Calculated properties

calcium stannate (CaSnO3) in I4/mcm, no. 140
functional: r2SCAN
mean Bader basin volume (Ca): 12.4 Å³
mean Bader basin volume (Sn): 9.3 Å³
mean Bader basin volume (O): 13.7 Å³

CsK2In3Cl6 in C2/m, no. 12
functional: r2SCAN+rVV10
mean Bader basin volume (Cs): 37.9 Å³
mean Bader basin volume (K): 21.2 Å³
mean Bader basin volume (In): 32.0 Å³
mean Bader basin volume (Cl): 35.4 Å³

SrAl2Si2 in P-3m1, no. 164
functional: r2SCAN
mean Bader basin volume (Sr): 19.6 Å³
mean Bader basin volume (Al): 8.8 Å³
mean Bader basin volume (Si): 38.0 Å³

Sc3CSb in Cmcm, no. 63
functional: r2SCAN
mean Bader basin volume (Sc): 12.5 Å³
mean Bader basin volume (C): 19.0 Å³
mean Bader basin volume (Sb): 37.6 Å³

Hf3Ru4P4 in Immm, no. 71
functional: r2SCAN
mean Bader basin volume (Hf): 12.8 Å³
mean Bader basin volume (Ru): 15.4 Å³
mean Bader basin volume (P): 15.6 Å³

C14H13BClF2N3O in P-1, no. 2
functional: r2SCAN+rVV10
mean Bader basin volume (F): 15.8 Å³

Rb2U3IrO12 in R-3m, no. 166
functional: r2SCAN
mean Bader basin volume (Rb): 31.8 Å³
mean Bader basin volume (U): 14.4 Å³
mean Bader basin volume (Ir): 11.9 Å³
mean Bader basin volume (O): 16.5 Å³

Ba3H5Br in Cmcm, no. 63
functional: r2SCAN
mean Bader basin volume (Ba): 27.5 Å³
mean Bader basin volume (H): 13.2 Å³
mean Bader basin volume (Br): 41.0 Å³

C30H26CuN4O4 in P-1, no. 2
functional: r2SCAN+rVV10
mean Bader basin volume (N): 13.2 Å³
mean Bader basin volume (H): 6.2 Å³
mean Bader basin volume (Cu): 12.6 Å³
mean Bader basin volume (C): 10.0 Å³
mean Bader basin volume (O): 16.3 Å³

Y4Ru2Cu in R-3m, no. 166
functional: r2SCAN
mean Bader basin volume (Y): 17.2 Å³
mean Bader basin volume (Ru): 33.8 Å³
mean Bader basin volume (Cu): 20.3 Å³

Mn5Ir in Cmmm, no. 65
functional: r2SCAN
mean Bader basin volume (Mn): 12.7 Å³
mean Bader basin volume (Ir): 21.0 Å³

NaMgVCl6 in P-31c
functional: r2SCAN+U
mean Bader basin volume (Na): 9.6 Å³
mean Bader basin volume (Mg): 5.5 Å³
mean Bader basin volume (V): 9.3 Å³
mean Bader basin volume (Cl): 30.8 Å³